Computed values

Compound & System & Functional & Result \\
\hline
hydroxylated α-cristobalite SiO2(101) (single silanols, 4.9 OH/nm²) & band of the O-H stretch of weakly hydrogen-bonded OH bonded to Si (the higher in wavenumber of 2 such; 2 modes per cell) at the reacting site before the step O-H* + Si(nPr)Cl3 → O-Si(nPr)Cl2* + HCl, 1.6 nm² supercell & GGA-PBEsol & mean bond length ⟨r⟩ of the stretching bonds 0.979 Å \\
NH2/NH-terminated β-Si3N4(10-10) (4.5 NH2 nm⁻², 4.5 NH nm⁻²) & band of the symmetric N-H stretch of hydrogen-bonded NH2 bonded to Si (4 modes per cell) at the reacting site before the step N-H* + Hf(NMe2)4 → N-Hf(NMe2)3* + HNMe2, 1.3 nm² supercell & r2SCAN+rVV10 & mean bond length ⟨r⟩ of the stretching bonds 1.017 Å; k∥ (Cartesian, interatomic, along the bond) 39.5 eV/Å²; dHB(H···N) 2.13 Å \\